- ZnSiN2 (P3m1), neutral copper interstitial (Cu(i)), supercell size: 36 atoms, reference: pure elements: LDA (remark: doubtful: it includes the strain energy of another functional's geometry) defect formation energy 2.0 eV
- Ge2BiSbTe5 (Cm), neutral tellurium vacancy defect (Vac(Te)) (site 4 of 5), supercell size: 36 atoms, reference: pure elements: PET-OMAD-S (machine-learned potential) defect formation energy 1.4 eV
- TiSi4C5 (R3m), neutral C vacancy (site 5 of 5), 40-atom cell, from the pure elements: LDA (remark: doubtful: it includes the strain energy of another functional's geometry) defect formation energy 3.4 eV
- CdZrSb2 (P3m1), neutral Sb interstitial, 36-atom cell, from the pure elements: PET-OMat-S+D3(BJ) (machine-learned potential) defect formation energy 0.2 eV